Simulation summary

Task: estimate the r²SCAN result for GaSnTi in P2.
Answer: largest atomic magnetic moment 0.55 μ_B, Js 0.02 T and magnitude of the spin polarisation of the Fermi-level density of states 5 %

Task: estimate the r2SCAN+rVV10 result for As4Cu3Y2 in Cmcm.
Answer: net magnetic moment μ 0.00 μB/atom

Task: estimate the PBEsol result for Cu2Hf17Pd6 in I4/mmm.
Answer: E_form -0.41 eV/atom

Q: What does r²SCAN give for Co3LaNd in Cmc21?
A: The rigidity modulus is 19 GPa and the E is 53 GPa.